Crystal; Space group; Case; Theory; Result
CaRh2GaSi; I4mm; at 15 GPa; DFT (LDA); density of states N(E) averaged over approximately E_F ± 0.2 eV 0.396 states/eV per atom
LaLuZrGa2; No. 119; under an applied pressure of 4 GPa; r2SCAN+SOC; density of states N(E) averaged over approximately E_F ± 0.2 eV 0.941 states/eV per atom
TiPtAg; No. 107; -; DFT-PBEsol; "density of states N(E) averaged over approximately E_F ± 0.2 eV 0.523 states/eV per atom; mean Fermi speed 3.430 10⁵ m/s"
VMoP2; No. 44; -; TM; "density of states N(E) averaged over approximately E_F ± 0.2 eV 0.521 states/eV per atom; mean Fermi speed 3.785 10⁵ m/s"